monoclinic Ca4GeTe2S3 (C2) | PET-OMAD-S (machine-learned potential) | V/N: 25.6 Å³ per atom
cubic trinickel silicide (Pm-3m), point defect As_Ni, 1 in 24 | PET-OMat-S (machine-learned potential) | substitutional energy: 1.36 eV